DFT results

When the gas-phase reaction Si(NMe2)3(OMe) → Si(NMe2)2(OMe) + NMe2 is calculated with a collision-limit estimate on r2SCAN-D4//PBE0-D3(BJ) (remark: not checked against measurements), the maximum possible log10 k∞ at 200 °C, k∞ in s⁻¹ is -21.1, the maximum possible log10 k∞ at 300 °C, k∞ in s⁻¹ is -13.9 and the maximum possible log10 k∞ at 400 °C, k∞ in s⁻¹ is -8.8. We ran r2SCAN meta-GGA on a Ga atom (bonded to 4 O; 3.05 Å from the defect) at an O vacancy holding two H (charge +2; as one H on metal and a hydroxyl; the missing O was bonded to 1 Ga and 3 Zn; nearest metals Ga at 1.7 Å, Zn at 2.1 Å, Zn at 2.2 Å, Zn at 2.7 Å and Ga at 3.0 Å) in amorphous mixed oxide of indium, gallium and zinc in the atomic proportions 1:3:2 (remark: such values missed their lab check; a learned potential made the glass; includes a lasting rearrangement of the glass) and found that its ⁷¹Ga NMR quadrupolar coupling parameter C_Q is 8.4 MHz and its EFG tensor asymmetry is 0.59. When an m-HfO2 (001) slab in vacuum (P21/c, 6 cation layers) (2×1 cell, bare, doped with 2 N for O and 1 O vacancy per 53 Å² cell, dopants in the outermost cation layer) is calculated with r2SCAN on r2SCAN+rVV10 geometries (remark: not checked against measurements), the energy to dissolve nitrogen, consuming NH3 and producing H2O is 2.697 eV per N and the doping-induced change in the vacuum level difference (dopant-side surface minus opposite surface) is -0.08 eV. When the Ru_4 cluster on the clean wurtzite ZnO(10-10) surface (putative global minimum, unreacted with the surface) is calculated with HSE06+D3(BJ)//r2SCAN+rVV10 (remark: the same calculation in r2SCAN+rVV10 missed its lab check; rests on an intact structure that is metastable against reacting with the surface; the program warned about an electronic state), the cluster binding energy per atom vs. separated adatoms on the surface (positive = bound) is 1.38 eV and the binding energy relative to separate adsorbed clusters of 2 and 2 atoms (positive if bound) is 1.84 eV.